formula  symmetry  system  theory  remark  result
NdZnPO  R-3m, No. 166  mobile holes (h⁺)  r2SCAN+SOC  -  thermoelectric power at 600 K and a carrier density of 1e+18 cm⁻³ 598 μV K⁻¹; thermoelectric power at 600 K and a carrier density of 1e+19 cm⁻³ 401 μV K⁻¹; thermoelectric power at 600 K and a carrier density of 1e+20 cm⁻³ 209 μV K⁻¹; thermoelectric power at 600 K and a carrier density of 1e+21 cm⁻³ 45 μV K⁻¹
Cu2BeSiTe4  I-42m, No. 121  electron transport  HSE06+SOC  -  thermoelectric power at 600 K and a carrier density of 1e+18 cm⁻³ -487 μV K⁻¹; thermoelectric power at 600 K and a carrier density of 1e+19 cm⁻³ -295 μV K⁻¹; thermoelectric power at 600 K and a carrier density of 1e+20 cm⁻³ -134 μV K⁻¹; thermoelectric power at 600 K and a carrier density of 1e+21 cm⁻³ -84 μV K⁻¹
K2HfF6 (potassium hexafluorohafnate)  C2/c, No. 15  mobile holes (h⁺)  r2SCAN+SOC  The holes are so heavy that they may hop rather than move in bands, which the calculation assumes  thermoelectric power at 600 K and a carrier density of 1e+18 cm⁻³ 821 μV K⁻¹; thermoelectric power at 600 K and a carrier density of 1e+19 cm⁻³ 622 μV K⁻¹; thermoelectric power at 600 K and a carrier density of 1e+20 cm⁻³ 424 μV K⁻¹; thermoelectric power at 600 K and a carrier density of 1e+21 cm⁻³ 221 μV K⁻¹
laitakarite (Bi4Se3)  -  electron transport  r2SCAN+SOC  The undoped crystal's own electrons and holes change the coefficient by 10 μV/K or more up to 10²⁰ per cm³ at 300 K, up to 10²¹ at 600 K and up to 10²¹ at 900 K, and the second set's often at heavier doping and lower temperature too. Those values hang on the overlap, and on giving electrons and holes the same relaxation time. r2SCAN can close a real gap. HSE06 gives these bands no gap  thermoelectric power at 600 K and a carrier density of 1e+18 cm⁻³ -75 μV K⁻¹; thermoelectric power at 600 K and a carrier density of 1e+19 cm⁻³ -76 μV K⁻¹; thermoelectric power at 600 K and a carrier density of 1e+20 cm⁻³ -78 μV K⁻¹; thermoelectric power at 600 K and a carrier density of 1e+21 cm⁻³ -46 μV K⁻¹
ZnTaO3  P-1, No. 2  electron transport  r2SCAN+SOC  -  thermoelectric power at 600 K and a carrier density of 1e+18 cm⁻³ -605 μV K⁻¹; thermoelectric power at 600 K and a carrier density of 1e+19 cm⁻³ -408 μV K⁻¹; thermoelectric power at 600 K and a carrier density of 1e+20 cm⁻³ -223 μV K⁻¹; thermoelectric power at 600 K and a carrier density of 1e+21 cm⁻³ -87 μV K⁻¹
BaIn2O4  P2_1/m, No. 11  electron transport  r2SCAN+SOC  -  thermoelectric power at 600 K and a carrier density of 1e+18 cm⁻³ -446 μV K⁻¹; thermoelectric power at 600 K and a carrier density of 1e+19 cm⁻³ -253 μV K⁻¹; thermoelectric power at 600 K and a carrier density of 1e+20 cm⁻³ -93 μV K⁻¹
TaRuAs  F-43m, No. 216  mobile holes (h⁺)  HSE06+SOC  -  thermoelectric power at 600 K and a carrier density of 1e+18 cm⁻³ 690 μV K⁻¹; thermoelectric power at 600 K and a carrier density of 1e+19 cm⁻³ 493 μV K⁻¹; thermoelectric power at 600 K and a carrier density of 1e+20 cm⁻³ 299 μV K⁻¹; thermoelectric power at 600 K and a carrier density of 1e+21 cm⁻³ 132 μV K⁻¹
Cu(NH3)2Br  C2/c  electrons  HSE06+SOC  -  thermoelectric power at 600 K and a carrier density of 1e+18 cm⁻³ -494 μV K⁻¹; thermoelectric power at 600 K and a carrier density of 1e+19 cm⁻³ -299 μV K⁻¹; thermoelectric power at 600 K and a carrier density of 1e+20 cm⁻³ -124 μV K⁻¹
LiNO3·3H2O  Cmcm, No. 63  mobile holes (h⁺)  r2SCAN+SOC  The holes are so heavy that they may hop rather than move in bands, which the calculation assumes  thermoelectric power at 600 K and a carrier density of 1e+18 cm⁻³ 812 μV K⁻¹; thermoelectric power at 600 K and a carrier density of 1e+19 cm⁻³ 614 μV K⁻¹; thermoelectric power at 600 K and a carrier density of 1e+20 cm⁻³ 416 μV K⁻¹; thermoelectric power at 600 K and a carrier density of 1e+21 cm⁻³ 214 μV K⁻¹
CsHS2O6F2  C2/c, No. 15  mobile holes (h⁺)  HSE06+SOC  The holes are so heavy that they may hop rather than move in bands, which the calculation assumes  thermoelectric power at 600 K and a carrier density of 1e+18 cm⁻³ 778 μV K⁻¹; thermoelectric power at 600 K and a carrier density of 1e+19 cm⁻³ 579 μV K⁻¹; thermoelectric power at 600 K and a carrier density of 1e+20 cm⁻³ 380 μV K⁻¹; thermoelectric power at 600 K and a carrier density of 1e+21 cm⁻³ 176 μV K⁻¹
RbScS2  R-3m, No. 166  mobile holes (h⁺)  r2SCAN+SOC  -  thermoelectric power at 600 K and a carrier density of 1e+18 cm⁻³ 641 μV K⁻¹; thermoelectric power at 600 K and a carrier density of 1e+19 cm⁻³ 444 μV K⁻¹; thermoelectric power at 600 K and a carrier density of 1e+20 cm⁻³ 253 μV K⁻¹; thermoelectric power at 600 K and a carrier density of 1e+21 cm⁻³ 84 μV K⁻¹
AgHg2AlSe4  I-42m, No. 121  mobile holes (h⁺)  HSE06+SOC  -  thermoelectric power at 600 K and a carrier density of 1e+18 cm⁻³ 684 μV K⁻¹; thermoelectric power at 600 K and a carrier density of 1e+19 cm⁻³ 486 μV K⁻¹; thermoelectric power at 600 K and a carrier density of 1e+20 cm⁻³ 294 μV K⁻¹; thermoelectric power at 600 K and a carrier density of 1e+21 cm⁻³ 134 μV K⁻¹
YTa3N6  P2_1/m, No. 11  mobile holes (h⁺)  r2SCAN+SOC  The undoped crystal's own electrons and holes change the coefficient by 10 μV/K or more up to 10¹⁹ per cm³ at 900 K, and the second set's often at heavier doping and lower temperature too. Those values hang on the gap, and on giving electrons and holes the same relaxation time. r2SCAN usually makes a gap too narrow. HSE06 gives these bands a gap of 1.29 eV  thermoelectric power at 600 K and a carrier density of 1e+18 cm⁻³ 635 μV K⁻¹; thermoelectric power at 600 K and a carrier density of 1e+19 cm⁻³ 441 μV K⁻¹; thermoelectric power at 600 K and a carrier density of 1e+20 cm⁻³ 252 μV K⁻¹; thermoelectric power at 600 K and a carrier density of 1e+21 cm⁻³ 98 μV K⁻¹
Ca2N2F  C2/c, No. 15  mobile holes (h⁺)  HSE06+SOC  -  thermoelectric power at 600 K and a carrier density of 1e+18 cm⁻³ 1 μV K⁻¹; thermoelectric power at 600 K and a carrier density of 1e+19 cm⁻³ 1 μV K⁻¹; thermoelectric power at 600 K and a carrier density of 1e+20 cm⁻³ 1 μV K⁻¹; thermoelectric power at 600 K and a carrier density of 1e+21 cm⁻³ 0 μV K⁻¹
Na4TiO4 (sodium orthotitanate)  P-1, No. 2  electron transport  r2SCAN+SOC  -  thermoelectric power at 600 K and a carrier density of 1e+18 cm⁻³ -523 μV K⁻¹; thermoelectric power at 600 K and a carrier density of 1e+19 cm⁻³ -327 μV K⁻¹; thermoelectric power at 600 K and a carrier density of 1e+20 cm⁻³ -146 μV K⁻¹
Li3BP2O8  P-1, No. 2  electron transport  HSE06+SOC  -  thermoelectric power at 600 K and a carrier density of 1e+18 cm⁻³ -521 μV K⁻¹; thermoelectric power at 600 K and a carrier density of 1e+19 cm⁻³ -324 μV K⁻¹; thermoelectric power at 600 K and a carrier density of 1e+20 cm⁻³ -144 μV K⁻¹
wurtsalt ZnZrN2  P3m1, No. 156  mobile holes (h⁺)  r2SCAN+SOC  -  thermoelectric power at 600 K and a carrier density of 1e+18 cm⁻³ 619 μV K⁻¹; thermoelectric power at 600 K and a carrier density of 1e+19 cm⁻³ 422 μV K⁻¹; thermoelectric power at 600 K and a carrier density of 1e+20 cm⁻³ 233 μV K⁻¹; thermoelectric power at 600 K and a carrier density of 1e+21 cm⁻³ 108 μV K⁻¹
Ba3Sc2O5F2  I4/mmm, No. 139  electron transport  r2SCAN+SOC  -  thermoelectric power at 600 K and a carrier density of 1e+18 cm⁻³ -659 μV K⁻¹; thermoelectric power at 600 K and a carrier density of 1e+19 cm⁻³ -463 μV K⁻¹; thermoelectric power at 600 K and a carrier density of 1e+20 cm⁻³ -281 μV K⁻¹; thermoelectric power at 600 K and a carrier density of 1e+21 cm⁻³ -135 μV K⁻¹
NiSi3P4  I-42m, No. 121  electron transport  r2SCAN+SOC  The undoped crystal's own electrons and holes change the coefficient by 10 μV/K or more up to 10¹⁹ per cm³ at 600 K and up to 10²⁰ at 900 K, and the second set's often at heavier doping and lower temperature too. Those values hang on the gap, and on giving electrons and holes the same relaxation time. r2SCAN usually makes a gap too narrow. HSE06 gives these bands a gap of 0.90 eV  thermoelectric power at 600 K and a carrier density of 1e+18 cm⁻³ -114 μV K⁻¹; thermoelectric power at 600 K and a carrier density of 1e+19 cm⁻³ -401 μV K⁻¹; thermoelectric power at 600 K and a carrier density of 1e+20 cm⁻³ -244 μV K⁻¹; thermoelectric power at 600 K and a carrier density of 1e+21 cm⁻³ -99 μV K⁻¹
Ba(BF4)2 (barium tetrafluoroborate)  C2/m, No. 12  electron transport  HSE06+SOC  -  thermoelectric power at 600 K and a carrier density of 1e+18 cm⁻³ -584 μV K⁻¹; thermoelectric power at 600 K and a carrier density of 1e+19 cm⁻³ -387 μV K⁻¹; thermoelectric power at 600 K and a carrier density of 1e+20 cm⁻³ -201 μV K⁻¹; thermoelectric power at 600 K and a carrier density of 1e+21 cm⁻³ -79 μV K⁻¹
SrPdSi  P2_13, No. 198  electron transport  HSE06+SOC  -  thermoelectric power at 600 K and a carrier density of 1e+18 cm⁻³ 17 μV K⁻¹; thermoelectric power at 600 K and a carrier density of 1e+19 cm⁻³ 17 μV K⁻¹; thermoelectric power at 600 K and a carrier density of 1e+20 cm⁻³ 17 μV K⁻¹; thermoelectric power at 600 K and a carrier density of 1e+21 cm⁻³ 16 μV K⁻¹
HgC4N3H5Cl2  P2_1/m, No. 11  electron transport  HSE06+SOC  -  thermoelectric power at 600 K and a carrier density of 1e+18 cm⁻³ -592 μV K⁻¹; thermoelectric power at 600 K and a carrier density of 1e+19 cm⁻³ -395 μV K⁻¹; thermoelectric power at 600 K and a carrier density of 1e+20 cm⁻³ -207 μV K⁻¹; thermoelectric power at 600 K and a carrier density of 1e+21 cm⁻³ -69 μV K⁻¹
kermesite (antimony oxysulfide)  -  mobile holes (h⁺)  HSE06+SOC  -  thermoelectric power at 600 K and a carrier density of 1e+18 cm⁻³ 629 μV K⁻¹; thermoelectric power at 600 K and a carrier density of 1e+19 cm⁻³ 431 μV K⁻¹; thermoelectric power at 600 K and a carrier density of 1e+20 cm⁻³ 234 μV K⁻¹; thermoelectric power at 600 K and a carrier density of 1e+21 cm⁻³ 61 μV K⁻¹
Ba2Ti4O9F2  C2/m  holes  HSE06+SOC  The holes are so heavy that they may hop rather than move in bands, which the calculation assumes  thermoelectric power at 600 K and a carrier density of 1e+18 cm⁻³ 826 μV K⁻¹; thermoelectric power at 600 K and a carrier density of 1e+19 cm⁻³ 627 μV K⁻¹; thermoelectric power at 600 K and a carrier density of 1e+20 cm⁻³ 429 μV K⁻¹; thermoelectric power at 600 K and a carrier density of 1e+21 cm⁻³ 228 μV K⁻¹